DFT-PBEsol gives CuCoWTi (Pmmm) an average DOS within approximately ±0.2 eV of the Fermi level of 0.879 states/eV per atom, an average Fermi velocity of 3.800 10⁵ m/s, a Hill-averaged shear modulus GH of 79.25 GPa, a Young's modulus (Voigt–Reuss–Hill average) of 212.2 GPa, a Poisson's ratio (Voigt–Reuss–Hill average) of 0.339 and a speed of sound (longitudinal, polycrystalline) of 5.354 km/s.
rev-vdW-DF2 gives InAl3AsBi3 (R3m) an average DOS within approximately ±0.2 eV of the Fermi level of 0.086 states/eV per atom.
SCAN+rVV10 predicts that In4P3As (R-3m) has a ΔEf of -0.1 eV atom⁻¹.
DFT-r2SCAN gives NaLi2BiBr6 (R-3) (+1.5% biaxial strain in the (0001) plane) a relative change in the (0001) interplanar spacing of -1.298 %.
DFT-PBEsol gives ZnGeN2 (R-3m) a Debye characteristic temperature from elastic data of 587.6 K.
PET-OMat-S (machine-learned potential) predicts that Be3HgS2Se2 (Pmm2) (remark: without LO-TO splitting) has an ω_max(Γ) of 587 cm⁻¹.
DFT-PBEsol gives AuAgY2Ca2Te6 (Amm2) (biaxial ε∥ = -2%, (001) plane) a strain energy Es of 5.538 meV atom⁻¹ and a mean in-plane stress σ∥ (positive = tensile) of -1.625 GPa.
DFT-r2SCAN predicts that AlScLi2O4 (I-42m) has a calculated energy band gap of 5.6 eV.